Task: estimate the DFT-r2SCAN result for an O vacancy with added 2 H near the interface of amorphous Al2O3 on β-Ga2O3(-201) (1.1 Å into the β-Ga2O3 from interface 1) (remark: one site in one model; the passivant doesn't stay bonded at the defect; includes a wider rearrangement of the stack; not checked against measurements).
Answer: binding energy (positive if bound) relative to 2 free H atoms (Fermi level at the VBM of β-Ga2O3) 9.20 eV and binding energy (positive if bound) relative to 2 free H atoms (Fermi level at mid-gap of β-Ga2O3) 6.03 eV